| compound | system | method | remark | binding energy Eb of the carbon 1s level with respect to the vacuum level of the surface without adsorbates (calibrated to one measured line) [eV] |
|---|---|---|---|---|
| fully OH-functionalized Si(111), one OH per top-layer atom | C atom (in CH3; bonded to 3 H, and to Si of the surface) of reacted InMe3 (split into C2H7InO (with OH from the slab, with no bond to the surface) and CH3 (on Si)), surface coverage 0.87 nm⁻² | r²SCAN ΔSCF on r²SCAN+rVV10 geometries | its lab check passed, but had no case like this; an idealized termination; other products may be lower | 288.46 |
| hydroxylated α-Al₂O₃(0001) (15.3 bridging OH/nm²) | C atom (in a molecule with no bond to the surface; bonded to H, 2 C and Hf; one of 8 alike) of intact adsorbed Hf(MeCp)2Me(OMe), surface coverage 0.73 nm⁻² | r²SCAN ΔSCF on r²SCAN+rVV10 geometries | its lab check passed, but had no case like this | 289.03 |